[r²SCAN+rVV10] isolated Ti atom on suspended defect-free graphene, strained 2% biaxially in tension, as adsorbed (remark: the spin state depends on the k-mesh): Hirshfeld atomic spin moment, Ti = 2.49 μB, net spin magnetization = 2.96 μB